Calculated properties

PBEsol gives germanium at the Σ5 (001) twist grain boundary in face-centered cubic iridium (1 solute atom per 0.74 nm²) (remark: the same calculation in r2SCAN missed its lab check) a solute segregation energy to the lowest-energy site from a substitutional site in bulk Ir (negative if bound) of -0.86 eV.
r2SCAN gives Mg at the coincidence interface of Ir(111) with Ta-terminated WC-type TaN(0001) (substituting on the most compressed Ir site, one solute atom per 1.02 nm², matched at 16:13 surface cells, rotated by 13.9°, TaN strained by 2.7% and 2.7%) (remark: not checked against measurements; an idealized interface, with no sites tried inside the TaN) a segregation energy relative to a substitutional site in bulk Ir (negative = favorable segregation) of 0.01 eV.